formula; space group; theory; shear modulus (Hill average) [GPa]; Young's modulus (Hill average) [GPa]; elastic constant C11 [GPa]; elastic constant C12 [GPa]; elastic constant C13 [GPa]; elastic constant C33 [GPa]
NbTe4; P4/mcc; DFT (PBEsol); 21.19; 53.89; 87.30; 19.69; 14.70; 81.10